Calculated properties

At the r2SCAN level, an adatom of rhodium on the CsCl-type RhAl(211) surface terminated by both Al and Rh atoms (without surface reconstruction) (remark: not checked against measurements; uses lower magnetic states in which it wasn't relaxed; this ideal face wouldn't be stable in equilibrium) shows a Vineyard pre-exponential factor of the jump rate along [011̄] of 19 THz and a magnitude of the imaginary mode frequency at the saddle point for the hop along [011̄] of 2.8 THz.

At the r2SCAN level, the Mo surface vacancy on bcc Mo(321) (without surface reconstruction) (remark: not checked against measurements) shows a Vineyard pre-exponential factor of the jump rate along [1̄11] of 24 THz and a magnitude of the imaginary mode frequency at the saddle point for the hop along [1̄11] of 2.4 THz.